DFT results

pyrochlore Lu2Pt2O7, gap: own, wavelength: 295, thickness: 500 by r²SCAN -> theoretical optical absorption edge minus bandgap 0.56 eV, theoretical Kane energy at the minimum direct band gap 0.03 eV, n at 295 nm 3.26, birefringence Δn at 295 nm 0.000
(1 1 2) tetragonal P1 Pd5 Tl1 surface (P4/mmm) by r²SCAN -> surface energy per unit area 1.25 J m-2
tetragonal Al1 Cu1 Ge1 Te4 (I-4) by HSE06 -> formation energy per atom -0.32 eV atom⁻¹
InSnSb (Imm2) by r2SCAN+rVV10 -> volume per atom 27.2 Å^3/atom